{"formula": "AlCdCuS3 (010) surface", "sg": "Cm", "case": "film thickness 7.6 Å", "xc": "vdW-DF2", "calculated minimum direct energy gap [eV]": 1.731}
{"formula": "Mo3NiRu2 (11-20) surface", "sg": "P-6m2", "case": "film thickness 5.4 Å", "xc": "HSE06", "density of states within about 0.2 eV of the Fermi energy [states/eV per atom]": 0.716}
{"formula": "CGeHf6Si2Ta2", "sg": "C2", "xc": "HSE06", "density of states within about 0.4 eV of the Fermi energy [states/eV per atom]": 0.313, "excess enthalpy over a mechanical mixture of Aem2 Hf3TaSiGe and Aem2 Hf3TaSiC [meV per atom]": 53.26}
{"formula": "Nb3Ru", "sg": "P4/mmm", "case": "neutral Ru_Nb (next to 4 Nb and 4 Ru), supercell of 32 atoms", "xc": "HISS", "density of states within about 0.4 eV of the Fermi energy [states/eV per atom]": 0.476}
{"formula": "Mo2Se3Te", "sg": "P3m1", "case": "neutral Mo-on-Se antisite (site 2 of 3), 24-atom cell, from the pure elements", "xc": "LDA", "remark": "doubtful: it includes the strain energy of another functional's geometry", "formation enthalpy [eV]": 4.99}
{"formula": "BeSTe2Zn2 (10-10) surface", "sg": "P63mc", "case": "film thickness 3.5 Å", "xc": "r²SCAN", "electron affinity [eV]": 2.97}
{"formula": "Ag2CuTiS4", "sg": "I-42m", "case": "neutral Ti vacancy, 40-atom cell", "xc": "HSE06", "remark": "doubtful: the average over energy may be far from the value at the Fermi level itself, and can even change the other way", "density of states within about 0.4 eV of the Fermi energy [states/eV per atom]": 0.436}
{"formula": "Ca5As3", "sg": "P63/mcm", "case": "Si substituting for As, 16.7% Si", "xc": "rSCAN", "density of states within about 0.4 eV of the Fermi energy [states/eV per atom]": 0.229}
{"formula": "O6ScSr2Ti", "sg": "C2/m", "case": "neutral V_O (4-fold site), supercell of 30 atoms", "xc": "r²SCAN", "average displacement of first-nearest-neighbor atoms away from the defect site [Å]": 0.156, "largest displacement magnitude among host-lattice atoms [Å]": 0.519}
{"formula": "CaIrNi", "sg": "C2/m", "case": "neutral V_Ni, supercell of 36 atoms", "xc": "PBEsol+DMFT", "largest local d moment surviving at long times in the paramagnet [μB]": 0.163, "maximum short-time (τ = 0) d-shell moment [μB]": 1.002}
{"formula": "H4PtSr (001) surface", "sg": "Immm", "case": "film thickness 10.5 Å", "xc": "HSE06", "calculated E_gap [eV]": 2.89}
{"formula": "Ga2In5N7", "sg": "I-4m2", "case": "As_N (site 1 of 4), dopant: As, 14.3%", "xc": "SG4", "calculated HOMO-LUMO gap [eV]": 0.000}
{"formula": "Cd2Se2Te3Zn3", "sg": "Cm", "case": "P_Se (next to 2 Cd and 2 Zn), 1 in every 6 substituted", "xc": "HSE06", "calculated widest band gap in the vicinity of the Fermi level [eV]": 1.751, "calculated HOMO-LUMO gap [eV]": 0.000}
{"formula": "CdRaSb2Sr", "sg": "Cmc21", "xc": "SCAN+rVV10", "calculated E_gap [eV]": 0.63}
{"formula": "BaBr3Rb", "sg": "Pmmn", "xc": "PBEsol", "frequency of the lowest Γ-point optical mode (negative values denote imaginary frequencies) [cm⁻¹]": -27.15}
{"formula": "Ba3O5Si", "sg": "I4/mcm", "case": "Cr_Si, 1 in every 4 substituted", "xc": "r2SCAN+rVV10", "M_tot per cell [μB]": 2, "max. atomic spin moment m_s [μB]": 1.558}
{"formula": "Al3Ga2Zn3", "sg": "R-3m", "xc": "r²SCAN", "remark": "doubtful", "elastic stiffness constant C11 [GPa]": 68.40, "elastic stiffness constant C13 [GPa]": 94.17, "elastic stiffness constant C33 [GPa]": 101.8, "elastic stiffness constant C44 [GPa]": 20.26}
{"formula": "Ti2ZnAl", "sg": "P4/mmm", "case": "neutral Ti-on-Zn antisite, 32-atom cell, from the pure elements", "xc": "HSE06", "remark": "doubtful: it includes the strain energy of another functional's geometry", "formation enthalpy [eV]": 1.01}
{"formula": "Cd2S3Te3Zn4", "sg": "P3m1", "xc": "r²SCAN", "unit cell dimension a [Å]": 4.171, "length of lattice vector c [Å]": 20.64}
{"formula": "V2CGe", "sg": "P63/mmc", "case": "(11-20) surface, 5.9 Å film", "xc": "PBEsol", "density of states within about 0.2 eV of the Fermi energy [states/eV per atom]": 0.822}
{"formula": "Mo2N3Ta", "sg": "P-31m", "xc": "PBEsol", "frequency of the lowest Γ-point optical mode (negative values denote imaginary frequencies) [cm⁻¹]": 148.1}
{"formula": "AgSeTeY", "sg": "C2/m", "xc": "B3LYP", "calculated E_gap [eV]": 2.73}
{"formula": "Ga5In3S2Se6", "sg": "Pm", "xc": "DD-RSH-CAM", "calculated widest band gap in the vicinity of the Fermi level [eV]": 1.898, "calculated HOMO-LUMO gap [eV]": 1.898}
{"formula": "Cr2Si3Ti3", "sg": "P63/mcm", "case": "neutral H_i, supercell of 32 atoms", "xc": "WC", "remark": "doubtful: the average over energy may be far from the value at the Fermi level itself, and can even change the other way", "density of states within about 0.4 eV of the Fermi energy [states/eV per atom]": 0.817}